Simulation summary

Au2In2Bi in P3m1 by GGA-PBEsol -> density of states within about 0.2 eV of the Fermi level 0.375 states/eV per atom
rhombohedral Ga2PCl in R-3m by GGA-PBE -> density of states within about 0.2 eV of the Fermi level 0.337 states/eV per atom, mean Fermi velocity 6.759 10⁵ m/s
monoclinic RuPdNi2Ge4 in Pm, biaxial ε∥ = +2.25%, (100) plane by DFT-LDA -> density of states within about 0.2 eV of the Fermi level 0.444 states/eV per atom
tetragonal TiHfCN in P4/mmm, biaxial ε∥ = +1.5%, (001) plane by r2SCAN meta-GGA -> density of states within about 0.2 eV of the Fermi level 0.283 states/eV per atom, mean Fermi velocity 6.966 10⁵ m/s, energy relative to the unstrained cell 9.705 meV/atom, mean in-plane stress, positive in tension 9.426 GPa